Computed values

At the r2SCAN+rVV10 level, the reaction La-O + HCl → La-Cl + H-O of one molecule with one La-O bond in amorphous La2Si2O7 (at one 2.51 Å bond picked as typical, with the attacked La bonded to 7 O, and the leaving O to 1 Si and 2 La at angles of 97° and 136° to the bond, before the molecule comes) (remark: a learned potential made the glass) shows a Bader charge of the attacked La of 2.21 e and a Bader charge of the leaving O of -1.54 e. At the r2SCAN+rVV10 level, the reaction La-O + NH3 → La-NH2 + H-O of one molecule with one La-O bond in a-La$_{2}$O$_{3}$ (at one 2.55 Å bond picked for a low transition state, with the attacked La bonded to 6 O, and the leaving O to 4 La at angles of 89°, 94° and 122° to the bond, before the molecule comes) (remark: a learned potential made the glass) shows a Bader charge of the attacked La of 2.07 e and a Bader charge of the leaving O of -1.41 e.